rev-vdW-DF2 predicts that an ordered monolayer of the phosphonic acid C12H27O3P (R-PO(OH)2 → RPO3* + H2, R = dodecyl) on bare NiAl(110) (4.33 molecules per nm², 1 per cell) has a gauche defect count of the molecular tails of 0 per cell, an average number of bonds anchoring the adsorbate to the surface of 4 per molecule, an average O(molecule)–Al(surface) bond distance of 1.90 Å and a length of the bond between the molecule's oxygen atom and the surface nickel atom of 2.09 Å.
rev-vdW-DF2 gives an ordered monolayer of the carboxylic acid C11H5F17O2 (R-COOH → RCOO* + ½ H2, R = 1H,1H,2H,2H-perfluorodecyl) on bare Pt(111) substrate (3 molecules per nm², 1 per cell) a gauche defect count of the molecular tails of 0 per cell, an average number of bonds anchoring the adsorbate to the surface of 2 per molecule and an average O(molecule)–Pt(surface) bond distance of 2.10 Å.
rev-vdW-DF2 predicts that an ordered monolayer of the carboxylic acid C19H38O2 (R-COOH → RCOO* + H*, R = octadecyl, H* on a surface anion) on uncoated AlN(10-10) substrate (2.59 molecules per nm², 2 per cell) has a gauche defect count of the molecular tails of 1 per cell, an average number of bonds anchoring the adsorbate to the surface of 2 per molecule and an average O(molecule)–Al(surface) bond distance of 1.88 Å.
rev-vdW-DF2 gives an ordered monolayer of the carboxylic acid C11H5F17O2 (R-COOH → RCOO* + H*, R = 1H,1H,2H,2H-perfluorodecyl, H* on a surface anion) on uncoated MgO(100) substrate (3.79 molecules per nm², 2 per cell) a gauche defect count of the molecular tails of 0 per cell, an average number of bonds anchoring the adsorbate to the surface of 2 per molecule and an average O(molecule)–Mg(surface) bond distance of 2.06 Å.